| Crystal | Case | Functional | Remark | Thermodynamic charge transition level ε(+2/+1) referenced to the Si₀.₇₅Ge₀.₂₅ valence band maximum [eV] |
|---|---|---|---|---|
| O vacancy with added 2 H near the interface of SiO2 on Si0.75Ge0.25(110) strained to Si | within non-crystalline SiO₂, 0.3 Å from interface no. 1 | HISS | one site in one model; a metastable level in HSE06; the passivant doesn't stay bonded at the defect; the same calculation in HSE06 missed its lab check | 0.70 |